Simulation summary

The (001) surface plane of rock salt BiSc (slab thickness = 9.0 Å) was studied in SevenNet-0 (machine-learned potential), where its surface energy equals 0.5 J/m^2.
Within SevenNet-0 (machine-learned potential), the (10-11) surface plane of Al3Cu2 (P-3m1, trigonal) (slab thickness = 8.8 Å) is found to have a surface energy of 0.8 J/m^2.
The (110) surface plane of chalcopyrite GaCuTe2 (slab thickness = 4.2 Å) was studied in WC (remark: doubtful: it includes the strain energy of another functional's geometry), where its surface energy equals 0.4 J/m^2.
Within GGA-PBEsol, the (100) surface of TiWNi4 (C2/m) (3.9 Å film) is found to have a surface energy of 2.9 J/m^2.
Within GGA-PBE, the (100) surface plane of MoNbAs4 (C2/m, monoclinic) (slab thickness = 8.4 Å) is found to have a surface energy of 0.3 J/m^2.
The (001) surface plane of NbLiO3 (C2/c, monoclinic) (slab thickness = 9.8 Å) was studied in r²SCAN+D3(BJ)-ATM (remark: doubtful: it includes the strain energy of another functional's geometry), where its surface energy equals 2.5 J/m^2.
The (001) surface plane of tetragonal WSi2 (I4/mmm, tetragonal) (slab thickness = 3.9 Å) was studied in GGA-PBEsol, where its surface energy equals 2.7 J/m^2.
The (100) surface plane of Ga2In3P5 (I-4m2, tetragonal) (slab thickness = 6.1 Å) was studied in PET-OMAD-S (machine-learned potential), where its surface energy equals 0.8 J/m^2.